Within PBEsol, Ba$_{2}$CuAuO$_{4}$ (P4/mmm, no. 123) (-3% biaxial strain in the (100) plane) is found to have a density of electronic states g(E) within roughly 0.2 eV on either side of the Fermi level of 0.668 states/eV per atom, a spin polarization around the Fermi energy of -18.25 %, a highest spin magnetic moment among all atomic sites of 0.108 μ_B, an E$_{strained}$ − E$_{unstrained}$ of 14.15 meV atom⁻¹ and a mean in-plane stress σ$_{∥}$ (positive = tensile) of -4.701 GPa. Within HSE06, YPdRhGe2 (I-4m2) is found to have a density of electronic states g(E) within roughly 0.2 eV on either side of the Fermi level of 0.448 states/eV per atom. MoIn (P2$_{1}$/m, no. 11) was studied in MS2, where its density of electronic states g(E) within roughly 0.2 eV on either side of the Fermi level equals 0.626 states/eV per atom and its average electron speed at the Fermi level equals 4.597 10⁵ m/s. Within r2SCAN+D3(BJ), antiperovskite Sc$_{3}$InN (Pm$\bar{3}$m, no. 221) (-3% uniaxial strain along [111]) is found to have a density of electronic states g(E) within roughly 0.2 eV on either side of the Fermi level of 0.453 states/eV per atom, an E$_{strained}$ − E$_{unstrained}$ of 11.41 meV atom⁻¹ and a uniaxial tensile stress (negative in compression) of -7.091 GPa. Within HSE06, Fe$_{4}$Sn$_{3}$ (I4/mmm, no. 139) is found to have a density of electronic states g(E) within roughly 0.2 eV on either side of the Fermi level of 0.391 states/eV per atom, a spin polarization around the Fermi energy of -31.16 % and a highest spin magnetic moment among all atomic sites of 3.126 μ_B. BaAuSn (P6$_{3}$/mmc, no. 194) (+1.5% biaxial strain in the (11-20) plane) was studied in HSE06, where its density of electronic states g(E) within roughly 0.2 eV on either side of the Fermi level equals 0.763 states/eV per atom, its E$_{strained}$ − E$_{unstrained}$ equals 1.522 meV atom⁻¹ and its mean in-plane stress σ$_{∥}$ (positive = tensile) equals 0.564 GPa. Ag$_{2}$Rh$_{5}$ (I4/mmm, no. 139) (+3% uniaxial strain along [001]) was studied in HSE06, where its density of electronic states g(E) within roughly 0.2 eV on either side of the Fermi level equals 0.704 states/eV per atom, its E$_{strained}$ − E$_{unstrained}$ equals 6.781 meV atom⁻¹ and its uniaxial tensile stress (negative in compression) equals 4.906 GPa. Within r²SCAN, Ti$_{2}$FeIr$_{2}$PdAl$_{2}$ (P$\bar{4}$m2, no. 115) is found to have a density of electronic states g(E) within roughly 0.2 eV on either side of the Fermi level of 0.423 states/eV per atom, a spin polarization around the Fermi energy of 29.95 % and a highest spin magnetic moment among all atomic sites of 1.619 μ_B.